Calculated properties

[WC] orthorhombic MoSb₂ [Pnnm]: density of electronic states g(E) within roughly 0.4 eV on either side of the Fermi level = 0.893 states/eV per atom
[PET-OMat-S (machine-learned potential)] rhombohedral CaZrPd₄Bi₂ [R-3m]: average volume per atom = 20.9 Å3/atom
[rev-vdW-DF2] MoReSe4 [P-6m2], at 3 GPa: average volume per atom = 19.1 Å3/atom
[HSE06@PBE] trigonal MgZn₂Se₃ [P3m1]: calculated energy band gap = 2.55 eV
[SCAN] Al5P4As [Cm] (remark: doubtful): CBM effective mass = 0.32 m₀
[HSE06@PBE] W₂MoSe₆, nanosheet: calculated minimum direct band gap = 2.157 eV
[CHGNet 0.3.0 (machine-learned potential)] tetragonal ordered PbSe₀.₅S₀.₅ [P4/mmm], uniaxially strained by +1.6% along [001]: average volume per atom = 28.7 Å3/atom
[MS2] tetragonal Ti₂CS₂ [I4/mmm] (remark: doubtful): density of electronic states g(E) within roughly 0.2 eV on either side of the Fermi level = 0.158 states/eV per atom
[r2SCAN] hexagonal CaCu₅ [P6/mmm]: density of electronic states g(E) within roughly 0.2 eV on either side of the Fermi level = 0.402 states/eV per atom
[r2SCAN+rVV10] cubic lanthanum oxide fluoride [F-43m]: polycrystalline transverse sound velocity = 2.982 km s⁻¹, elastic-constant Debye temperature T_D = 397.7 K
[rVV10] tetragonal ZnPbSe₂ [P4mm], under 2 GPa: density of electronic states g(E) within roughly 0.2 eV on either side of the Fermi level = 0.236 states/eV per atom, mean carrier speed at the Fermi energy = 5.737 10⁵ m/s
[PBEsol] hexagonal manganese monoselenide [P6₃/mmc] (remark: not the ground state): cell parameter a = 3.771 Å, length of lattice vector c = 5.703 Å, ρ = 6.333 g/cm³, mean distance to the closest neighbouring atom = 2.602 Å, shortest Se nearest-neighbour distance = 2.602 Å, longest Se–X distance (X = first-shell neighbor) = 2.602 Å; vs experiment: a = 3.87, c = 6.3 Å (NiAs type, powder, 4.2 K, neutron diffraction); MnSe (Fm-3m): density = 5.59 g/cm³
[PBE] hexagonal Zn₂Ga₂O₅ [P6₃/mmc]: formation energy per atom = -1.62 eV/atom
[PBE+U] tetragonal CsK₂NiF₅ [P4/mbm]: total magnetic moment per atom = 0.22 μB per atom
[PW91] VPtS₂Se₂, nanosheet, in the unit cell of VSnS₂Se₂: density of electronic states g(E) within roughly 0.2 eV on either side of the Fermi level = 0.380 states/eV per atom, DOS spin polarization near E_F = 77.85 %, maximum local spin moment = 1.396 μ_B
[PBEsol] rhombohedral barium manganese trioxide [R3m], (0001) in-plane biaxial strain of +4.5% (remark: doubtful): CBM effective mass = 3.04 m₀
[LAK] rhombohedral Sr₂Hg₄CdTl [R-3m] (remark: doubtful: it includes the strain energy of another functional's geometry): formation energy per atom = -0.14 eV/atom
[BLYP] hexagonal close-packed palladium: density of electronic states g(E) within roughly 0.2 eV on either side of the Fermi level = 2.509 states/eV per atom, mean carrier speed at the Fermi energy = 2.175 10⁵ m/s
[PBE] NbSnSe₂Te₂, nanosheet, biaxially strained in plane by +1.2%: density of electronic states g(E) within roughly 0.2 eV on either side of the Fermi level = 0.435 states/eV per atom, energy relative to the unstrained structure = 1.730 meV per atom, average in-plane stress σ_2D (+ tensile, − compressive) = 0.606 N/m
[PBEsol] hexagonal tantalum monophosphide [P-6m2]: ρ_0λ along c = 39.71 10⁻¹⁶ Ω m²
[PBE+D3(BJ)] orthorhombic ordered W₀.₅Mo₀.₅Se₂ [Pmma], (001) biaxial strain, ε_∥ = +1%, ε_⊥ = 0 (remark: doubtful): static dielectric constant ε_0 = 13.7
[GW (G0W0 from PBEsol)] WSTe [R3m], at 4 GPa: calculated minimum direct band gap = 1.639 eV
[PW91] cubic niobium monophosphide [Fm-3m]: formation energy per atom = -0.66 eV/atom
[LAK] trigonal Ti₆C₅N [P-3m1], in the unit cell of Zr₆C₅N: density of electronic states g(E) within roughly 0.4 eV on either side of the Fermi level = 0.216 states/eV per atom
[MACE-MPA-0+D3(BJ) (machine-learned potential)] monoclinic Sc₃In₂AlN₆ [C2/m], (001) in-plane biaxial strain of -0.8%: energy relative to the unstrained structure = 1.768 meV per atom, ⟨σ_∥⟩ (tension positive) = -3.208 GPa
[PBEsol] trigonal HfTa₂N₃ [P-3m1]: ρ = 14.95 g/cm³, mean distance to the closest neighbouring atom = 2.202 Å, cell parameter a = 3.119 Å, length of lattice vector c = 7.677 Å, Ta-site bond length averaged over the 6 nearest neighbours = 2.197 Å
[PBE] orthorhombic KScTi₂O₆ [Amm2]: average volume per atom = 12.3 Å3/atom
[LDA] MnFeGe2 [P6/mmm], +1% biaxial strain in the (0001) plane, other dimensions held: density of electronic states g(E) within roughly 0.4 eV on either side of the Fermi level = 0.941 states/eV per atom, DOS spin polarization near E_F = -14.77 %, maximum local spin moment = 1.453 μ_B, energy relative to the unstrained structure = 3.694 meV per atom, ⟨σ_∥⟩ (tension positive) = 4.201 GPa
[LDA] Ba2Ge2Se3Te3 [Cm]: average volume per atom = 29.0 Å3/atom
[PBEsol] Ruddlesden–Popper Sr₃V₂O₇, uniaxially strained by -1% along [001]: average volume per atom = 12.1 Å3/atom
[PBEsol] tetragonal ordered KAgSe₀.₅Te₀.₅ [P4mm] (remark: doubtful): hole effective mass (harmonic mean over directions) = 0.280 m₀
[PET-MAD-S 1.6 (machine-learned potential)] orthorhombic HfSnO₄ [Cmmm], uniaxially strained by -0.5% along [010] (remark: without LO-TO splitting): highest-frequency Γ mode without LO–TO splitting = 784 cm⁻¹